DFT results

Re1 Ru9 (P-6m2), biaxially strained by -1% in the (0001) plane by LDA => perpendicular strain ε⊥ along the (0001) normal 0.528 %
Ge1 Pd3 Si2 Ti3 (P-62m), biaxially strained by -2.4% in the (0001) plane by r2SCAN => perpendicular strain ε⊥ along the (0001) normal 2.552 %
ordered Mg0.5Zn0.5Se (P63mc), biaxially strained by +3.6% in the (0001) plane by PBE => perpendicular strain ε⊥ along the (0001) normal -2.616 %
wurtzite InAs (P63mc), biaxially strained by +1% in the (0001) plane by PBEsol => perpendicular strain ε⊥ along the (0001) normal -0.559 %